DFT results

With DFT-r2SCAN, we obtain for the yttrium rhodium indium boride Y2Rh5InB2 [P4/mbm] a unscreened plasma energy of free electrons of 3.04 eV, a least unscreened plasma energy over polarisations of 2.53 eV, a lowest plasmon of 12.79 eV, a sunlight absorbed by an opaque piece of 47 %, a daylight through a 10 nm film of 26 % and a width of hyperbolic range of 0.00 eV.

Calculations on Sr2IrCu3Sn4 intermetallic [P-4m2] with DFT-r2SCAN yield a unscreened plasma energy of free electrons of 4.85 eV, a least unscreened plasma energy over polarisations of 2.13 eV, a lowest plasmon of 12.50 eV, a plasmonic quality −ε1/ε2 at 633 nm of 0.78, a sunlight absorbed by an opaque piece of 37 % and a daylight through a 10 nm film of 42 %.

Calculations on YAgAl2 intermetallic [R-3m] with DFT-r2SCAN yield a unscreened plasma energy of free electrons of 3.55 eV, a least unscreened plasma energy over polarisations of 2.79 eV, a lowest plasmon of 13.50 eV, a sunlight absorbed by an opaque piece of 42 %, a daylight through a 10 nm film of 22 % and a width of hyperbolic range of 0.00 eV.

Calculations on Ti2Ni3Ir3 intermetallic [Pmmm] with DFT-r2SCAN yield a unscreened plasma energy of free electrons of 3.86 eV, a least unscreened plasma energy over polarisations of 3.70 eV, a lowest plasmon of 23.71 eV, a sunlight absorbed by an opaque piece of 37 %, a daylight through a 10 nm film of 8 % and a width of hyperbolic range of 0.00 eV.

Calculations on Mg8Ir2Ag intermetallic [C2/m] with DFT-r2SCAN yield a unscreened plasma energy of free electrons of 4.78 eV, a least unscreened plasma energy over polarisations of 4.44 eV, a lowest plasmon of 12.77 eV, a plasmonic quality −ε1/ε2 at 633 nm of 0.28, a sunlight absorbed by an opaque piece of 34 % and a daylight through a 10 nm film of 23 %.

Calculations on Sr2Cu4InSn3 intermetallic [P-4m2] with DFT-r2SCAN yield a unscreened plasma energy of free electrons of 5.39 eV, a least unscreened plasma energy over polarisations of 4.94 eV, a lowest plasmon of 12.27 eV, a plasmonic quality −ε1/ε2 at 633 nm of 0.58, a sunlight absorbed by an opaque piece of 37 % and a daylight through a 10 nm film of 41 %.

With DFT-r2SCAN, we obtain for HfPd2Au intermetallic [P4/mmm] a unscreened plasma energy of free electrons of 4.87 eV, a least unscreened plasma energy over polarisations of 4.22 eV, a lowest plasmon of 9.92 eV, a sunlight absorbed by an opaque piece of 50 %, a daylight through a 10 nm film of 26 % and a width of hyperbolic range of 0.00 eV.

Calculations on the gold gallium chloride AuGaCl5 [C2/c] with r²SCAN+rVV10 yield a unscreened plasma energy of free electrons of 2.05 eV, a least unscreened plasma energy over polarisations of 0.04 eV, a lowest plasmon of 2.09 eV, a width of clear window above plasmon of 1.19 eV, a sunlight absorbed by an opaque piece of 75 % and a daylight through a 10 nm film of 94 %.

With DFT-r2SCAN, we obtain for SrMg4Ni intermetallic [Pmma] a unscreened plasma energy of free electrons of 4.34 eV, a least unscreened plasma energy over polarisations of 3.51 eV, a lowest plasmon of 10.02 eV, a plasmonic quality −ε1/ε2 at 633 nm of 0.54, a sunlight absorbed by an opaque piece of 29 % and a daylight through a 10 nm film of 26 %.

With DFT-r2SCAN, we obtain for La2RuAl3 intermetallic [R-3m] a unscreened plasma energy of free electrons of 3.64 eV, a lowest plasmon of 13.43 eV, a plasmonic quality −ε1/ε2 at 633 nm of 0.14, a sunlight absorbed by an opaque piece of 38 %, a daylight through a 10 nm film of 21 % and a width of hyperbolic range of 0.00 eV.

Calculations on C15 LaPt2 with DFT-r2SCAN yield a unscreened plasma energy of free electrons of 3.08 eV, a lowest plasmon of 12.46 eV, a plasmonic quality −ε1/ε2 at 633 nm of 0.14, a sunlight absorbed by an opaque piece of 41 %, a daylight through a 10 nm film of 23 % and a mean interband ε2 from 800 to 2500 nm of 46.

Calculations on La6CuIn5 [Cmmm] with DFT-r2SCAN yield a unscreened plasma energy of free electrons of 2.38 eV, a least unscreened plasma energy over polarisations of 2.29 eV, a lowest plasmon of 11.46 eV, a plasmonic quality −ε1/ε2 at 633 nm of 0.06, a sunlight absorbed by an opaque piece of 41 % and a daylight through a 10 nm film of 22 %.

With DFT-r2SCAN, we obtain for the barium silver tin germanide Ba2Ag4Sn3Ge [P-4m2] a unscreened plasma energy of free electrons of 4.62 eV, a least unscreened plasma energy over polarisations of 3.31 eV, a lowest plasmon of 10.85 eV, a plasmonic quality −ε1/ε2 at 633 nm of 0.67, a sunlight absorbed by an opaque piece of 38 % and a daylight through a 10 nm film of 49 %.

With DFT-r2SCAN, we obtain for YRhGa6 intermetallic [P4/mmm] a unscreened plasma energy of free electrons of 5.40 eV, a least unscreened plasma energy over polarisations of 4.81 eV, a lowest plasmon of 14.57 eV, a plasmonic quality −ε1/ε2 at 633 nm of 0.03, a sunlight absorbed by an opaque piece of 37 % and a daylight through a 10 nm film of 18 %.

Calculations on TiWMn2 intermetallic [Fm-3m] with DFT-r2SCAN yield a unscreened plasma energy of free electrons of 3.58 eV, a lowest plasmon of 10.98 eV, a sunlight absorbed by an opaque piece of 40 %, a daylight through a 10 nm film of 8 % and a mean interband ε2 from 800 to 2500 nm of 21.

With DFT-r2SCAN, we obtain for Sr2Au4In5 intermetallic [Immm] a unscreened plasma energy of free electrons of 4.78 eV, a least unscreened plasma energy over polarisations of 4.55 eV, a lowest plasmon of 10.66 eV, a plasmonic quality −ε1/ε2 at 633 nm of 0.73, a sunlight absorbed by an opaque piece of 27 % and a daylight through a 10 nm film of 22 %.

With DFT-r2SCAN, we obtain for Y2VMoSi2C [Cm] a unscreened plasma energy of free electrons of 2.48 eV, a least unscreened plasma energy over polarisations of 2.26 eV, a lowest plasmon of 17.01 eV, a sunlight absorbed by an opaque piece of 50 %, a daylight through a 10 nm film of 24 % and a width of hyperbolic range of 0.00 eV.

Calculations on YRh4Al8 [I4/mmm] with DFT-r2SCAN yield a unscreened plasma energy of free electrons of 3.95 eV, a least unscreened plasma energy over polarisations of 3.60 eV, a lowest plasmon of 18.21 eV, a plasmonic quality −ε1/ε2 at 633 nm of 0.85, a sunlight absorbed by an opaque piece of 36 % and a daylight through a 10 nm film of 43 %.

With DFT-r2SCAN, we obtain for Ti3NiZn2 intermetallic [P4/mmm] a unscreened plasma energy of free electrons of 2.82 eV, a least unscreened plasma energy over polarisations of 1.53 eV, a lowest plasmon of 14.82 eV, a sunlight absorbed by an opaque piece of 46 %, a daylight through a 10 nm film of 26 % and a width of hyperbolic range of 0.00 eV.

With DFT-r2SCAN, we obtain for the lanthanum iridium silicide LaIr4Si2 [P42/mnm] a unscreened plasma energy of free electrons of 3.59 eV, a least unscreened plasma energy over polarisations of 2.90 eV, a lowest plasmon of 16.24 eV, a sunlight absorbed by an opaque piece of 46 %, a daylight through a 10 nm film of 17 % and a width of hyperbolic range of 0.00 eV.

Calculations on CaCuIn5 intermetallic [P4/mmm] with DFT-r2SCAN yield a unscreened plasma energy of free electrons of 6.62 eV, a least unscreened plasma energy over polarisations of 6.05 eV, a lowest plasmon of 11.56 eV, a plasmonic quality −ε1/ε2 at 633 nm of 1.1, a sunlight absorbed by an opaque piece of 23 % and a daylight through a 10 nm film of 19 %.

Calculations on Ca4MgSn3 [I4/mcm] with DFT-r2SCAN yield a unscreened plasma energy of free electrons of 2.59 eV, a least unscreened plasma energy over polarisations of 1.93 eV, a lowest plasmon of 12.09 eV, a sunlight absorbed by an opaque piece of 54 %, a daylight through a 10 nm film of 23 % and a width of hyperbolic range of 0.07 eV.

With DFT-r2SCAN, we obtain for Hf3Ni2Zn9 intermetallic [Immm] a unscreened plasma energy of free electrons of 3.96 eV, a least unscreened plasma energy over polarisations of 3.00 eV, a lowest plasmon of 15.19 eV, a plasmonic quality −ε1/ε2 at 633 nm of 0.27, a sunlight absorbed by an opaque piece of 40 % and a daylight through a 10 nm film of 31 %.

With DFT-r2SCAN, we obtain for MnIr2Ga4 intermetallic [R-3m] a unscreened plasma energy of free electrons of 5.24 eV, a least unscreened plasma energy over polarisations of 3.13 eV, a lowest plasmon of 19.25 eV, a plasmonic quality −ε1/ε2 at 633 nm of 0.30, a sunlight absorbed by an opaque piece of 42 % and a daylight through a 10 nm film of 33 %.